First-principles data

| crystal | case | theory | remark | frozen-atom removal energy (to take neutral SiCl far away with every atom frozen) [eV] |
|---|---|---|---|---|
| Si(111), with one H on each top Si atom, then modified (H replaced by Cl: 7.8 per nm²) | recoil ejection of SiCl from the surface, kick along the outward normal to the group SiCl as a whole, which has 3 Si-Si bonds to the surface and whose Si lies 2.06 Å below the highest atom, 1.15 nm² cell at 0 K | r²SCAN+rVV10 on r²SCAN geometries | the same calculation in r2SCAN missed its lab check on differences between elements' cohesive energies | 6.44 |